DFT results

According to LDA, a neutral Mo-site vacancy (V(Mo)) (next to 3 S and 3 Te) in trigonal ordered MoS1.5Te0.5 (space group P3m1) (24 atoms/cell) (remark: doubtful: the moment doesn't fit the electron count, so bands are partly filled on this k-mesh) has a calculated gap between filled and empty levels of 0.000 eV.

According to PBE, a neutral native Lu interstitial (Lu(i)) in monoclinic YLuTa2O8 (space group P2) (24 atoms/cell) has a calculated gap between filled and empty levels of 0.164 eV.

At the PBEsol level, a neutral Se-on-Nb antisite in a sheet of NbSSe (36-atom cell) shows a calculated gap between filled and empty levels of 0.000 eV.

At the HSEsol level, orthorhombic TiWN2 (space group Pmm2) shows a calculated gap between filled and empty levels of 0.000 eV.

According to AM05, a substitutional Zr impurity at the Sc site (Zr(Sc)) (site 1 of 2) in rhombohedral ordered Sc0.8In0.2N (space group R-3m) (dopant: Zr, 25%) has a calculated gap between filled and empty levels of 0.000 eV.

According to r²SCAN+D3(BJ), a neutral Mo-site vacancy (V(Mo)) (site 3 of 3) in trigonal ordered W0.25Mo0.75SSe (space group P3m1) (36 atoms/cell) has a calculated gap between filled and empty levels of 0.000 eV.

At the PBE level, a substitutional Si impurity at the In site (Si(In)) (site 1 of 5) in triclinic In5AlSb6 (space group P1) (site fraction 1/10) shows a calculated gap between filled and empty levels of 0.000 eV.

According to revPBE+D3(BJ), a substitutional As impurity at the Te site (As(Te)) in cubic Ca3CTe (space group Pm-3m) (dopant: As, 25%) has a calculated gap between filled and empty levels of 0.000 eV.

According to HSE06+D3(BJ), a neutral Bi-on-Sb antisite in K2Hg2BiSb (space group P-6m2) (24-atom cell) has a calculated gap between filled and empty levels of 0.032 eV.

According to PBE, a substitutional Bi impurity at the Te site (Bi(Te)) (next to 1 Cd and 3 Hg) in trigonal CdHg2Te3 (space group P3m1) (site fraction 1/12) has a calculated gap between filled and empty levels of 0.000 eV.

At the PBE+D3(BJ) level, a neutral Ga-on-Sb antisite (Ga(Sb)) (site 5 of 5) in triclinic Ga6PSb5 (space group P1) (24 atoms/cell) shows a calculated gap between filled and empty levels of 0.000 eV.

At the HSEsol level, monoclinic InGa2As2Sb (space group Cm) ((001) biaxial strain ε∥ = -1%, ordered-cell indexing) (remark: doubtful: the step to a band edge, which was taken from another method's bands, may not hold here) shows a calculated gap between filled and empty levels of 0.154 eV.

At the HSE06+D3(BJ) level, a substitutional Sb impurity at the Te site (Sb(Te)) in trigonal ordered Cd0.5Zn0.5S0.75Te0.25 (space group P3m1) (site fraction 1/4) shows a calculated gap between filled and empty levels of 0.000 eV.

According to PBE, a substitutional P dopant (P(Ge)) in Ge (dopant: P, 1.85%) has a calculated gap between filled and empty levels of 0.000 eV.

According to GFN1-xTB (tight binding), a substitutional Al impurity at the Ge site (Al(Ge)) (site 2 of 6) in monoclinic ordered Ge0.75Si0.25 (space group Cm) (site fraction 1/24) has a calculated gap between filled and empty levels of 0.000 eV.

At the PBEsol level, In4AlP2As3 (space group R3m) shows a calculated gap between filled and empty levels of 0.122 eV.